DFT results

formula  symmetry  functional  optical dielectric constant (real part, 633 nm)  imaginary relative permittivity (2nk) at 633 nm
Y4SbAs2Te  P2/m  r2SCAN+rVV10  9.0  7.0
RbAg5Se3  P4/nbm  r²SCAN  9.5  3.4